{"formula": "Tl2TeS3", "sg": "Pnma", "xc": "r2SCAN meta-GGA", "formation energy from the elements [eV per atom]": -0.29}
{"formula": "Ga2Sr3N4", "sg": "Pnna", "xc": "HSE06 hybrid DFT", "mean atomic volume [A^3/atom]": 16.1}
{"formula": "BaIrO3", "sg": "Cmcm", "xc": "r2SCAN meta-GGA", "mass per unit volume [g/cm3]": 9.17, "energy relative to competing phases [meV/atom]": 41, "E_coh [eV per atom]": 5.32, "Fermi-level density of states [per eV per atom]": 0.37, "observed": "BaIrO3 (5H, C2/m): density 9.08 g/cm³ (crystallographic density)"}
{"formula": "Mo3BaO10", "sg": "P2_1/c", "xc": "r2SCAN meta-GGA", "formation energy from the elements [eV per atom]": -2.36}
{"formula": "Ba16Sc7ZrMo8O48", "sg": "I4/mmm", "xc": "r2SCAN+U", "remark": "the magnetic order is undecided", "net magnetic moment μ [μB per atom]": 0.04}
{"formula": "ZnGeO3", "sg": "Pnma", "case": "Mg on Ge's site", "xc": "the study of a defect (r2SCAN, against HSE06's band edges, with one trapped carrier's self-interaction removed)", "defect formation energy for a midgap Fermi level, minimized over the allowed atomic chemical potentials [eV]": 1.66}
{"formula": "ZrCuSiAs-type ZnLaAsO", "case": "gap: HSE06, wavelength: 589, thickness: 500", "xc": "r2SCAN with independent particles and HSE06's gap, where absorption reaches 1 per μm", "remark": "1.21 eV above the gap", "photon energy at which the absorption coefficient reaches 1 μm⁻¹ [eV]": 2.53}
{"formula": "Mo15Rb3Se17", "sg": "P6_3/m", "case": "(10-10) facet", "xc": "RPBE", "ΔE_ads of undissociated CO2 at the RPBE level [eV]": -0.11}
{"formula": "BaCrN2", "sg": "P4/nmm", "xc": "r2SCAN meta-GGA", "mass per unit volume [g/cm3]": 6.01, "energy relative to competing phases [meV/atom]": 211, "E_coh [eV per atom]": 4.56, "Fermi-level density of states [per eV per atom]": 0.41}
{"formula": "FeMnLaGe2", "sg": "I-4m2", "xc": "r2SCAN meta-GGA", "bulk modulus K [GPa]": 86}
{"formula": "BiAu2Sr2", "sg": "Cmmm", "xc": "r2SCAN+rVV10", "elongation ratio of the Wulff shape": 1.16, "flatness of the equilibrium crystal shape": 1.061, "relative area of the most exposed facet family in the Wulff construction [%]": 27, "average surface energy γ_avg of the Wulff particle [J/m^2]": 0.75, "nanoparticle formation energy (size 5 nm) [eV per atom]": -0.701, "ECS sphericity": 0.94}
{"formula": "X1-Tb2SiO5", "xc": "HSE06 hybrid DFT", "remark": "4f levels left out", "theoretical energy band gap [eV]": 6.49}
{"formula": "La17Sn6VO36", "sg": "P1", "case": "(1-10) surface", "xc": "r2SCAN meta-GGA", "specific surface energy [J/m^2]": 0.76}
{"formula": "V3CS", "sg": "Cmcm", "case": "no spin", "xc": "r2SCAN meta-GGA", "formation energy from the elements [eV per atom]": -0.70}
{"formula": "PtDyAs", "sg": "P6_3/mmc", "case": "(10-13) facet", "xc": "r2SCAN meta-GGA", "specific surface energy [J/m^2]": 1.24}
{"formula": "MgTi5N6", "sg": "C2/m", "xc": "r2SCAN meta-GGA", "bulk modulus K [GPa]": 274}